First-principles data

Mg2Au4ZnGe (No. 166) by DFT-r2SCAN -> colour CIELAB (L*) 89, colour CIELAB (a*) -1, colour CIELAB (b*) -2, colour CIELAB (C*) 2